| crystal | symmetry | system | method | surface formation energy with respect to the bulk and H2 molecules [J/m²] |
|---|---|---|---|---|
| ordered Si0.5Ge0.5 | Pmma | (100) surface plane, 5.9 Å film, hydrogen-capped | PET-OMat-S (machine-learned potential) | 0.152 |